At the ωB97M-V//ωB97X-D3(BJ) level, gaseous Sb(SiH3)3 (name: tris(silyl)antimony) shows a Sb 5p share of the orbital emptied by vertical ionization of 63 %, a Sb 5s share of the orbital emptied by vertical ionization of 12 %, a H 1s share of the orbital emptied by vertical ionization of 12 %, a Si 3p share of the orbital emptied by vertical ionization of 11 % and a root-mean-square radius of the orbital emptied by vertical ionization of 2.0 Å.
According to ωB97M-V//ωB97X-D3(BJ), gaseous SbMe (name: methylantimony) has a Sb 5p share of the orbital emptied by vertical ionization of 96 % and a root-mean-square radius of the orbital emptied by vertical ionization of 1.7 Å.
According to ωB97M-V//ωB97X-D3(BJ), gaseous SbH2(NH2) (name: amidodihydridoantimony) has a Sb 5p share of the orbital emptied by vertical ionization of 54 %, a N 2p share of the orbital emptied by vertical ionization of 19 %, a Sb 5s share of the orbital emptied by vertical ionization of 15 %, a H 1s share of the orbital emptied by vertical ionization of 10 % and a root-mean-square radius of the orbital emptied by vertical ionization of 1.8 Å.